DFT results

Formula, Space group, Case, Functional, Remark, Result
CoPdNi, P3m1, -, r2SCAN, -, magnetic moment 0.99 μ_B/atom
MoWO6, P4mm, -, LAK, -, calculated width of the largest electronic gap close to E_F 0.568 eV; calculated electronic gap between occupied and empty levels 0.568 eV
Li3Al2GaO6, C2/m, -, r2SCAN, -, a 4.911 angstrom; length of lattice vector b 8.507 angstrom; c lattice constant 5.025 angstrom
Zr2Ti2Si3Ge, P1, "Si_Ge^×, supercell size: 32 atoms, reference: pure elements", LDA, doubtful: it includes the strain energy of another functional's geometry, defect formation enthalpy ΔH_f -0.22 eV
yttrium orthoniobate, P2_1, -, SevenNet-0 (machine-learned potential), -, compression modulus 142 GPa
TaSiC2(11-20) surface, P6_3mc, thickness t = 8.1 Å, PBE, -, γ_surf 1.81 J m-2
SnSTe, P3m1, "two-dimensional (2D) nanosheet, 2 layers thick", r2SCAN, -, vacuum work function 5.02 eV
AgSO3F, C2/m, "sheet, 1 layer", PBE+D3(BJ), -, cleaving energy 0.29 J m-2
InGaO3(0001) surface, R-3, thickness t = 9.4 Å, PBE+D3(BJ), doubtful: it includes the strain energy of another functional's geometry, γ_surf 1.41 J m-2
YSc2N3, C2/m, "neutral Y vacancy, 24-atom cell", PBE, -, average nearest-neighbor outward relaxation at the defect site 0.101 angstrom; largest displacement of a host atom 0.131 angstrom
W3S4Se2, Cm, "sheet, 1 layer", HSE06@PBE, doubtful, EA 3.01 eV
In2Ga2Se3Te, R3m, "neutral Ga interstitial, 32-atom cell, from the pure elements", r2SCAN+D3(BJ), -, defect formation enthalpy ΔH_f 1.50 eV